When tetragonal NbFe2Ni (P4/mmm) is calculated with DFT-r2SCAN, the permittivity at 633 nm (ε1) is 15 and the permittivity at 633 nm (ε2) is 39.
When orthorhombic CaNiGa (Pnma) is calculated with DFT-r2SCAN, the permittivity at 633 nm (ε1) is -4.9 and the permittivity at 633 nm (ε2) is 12.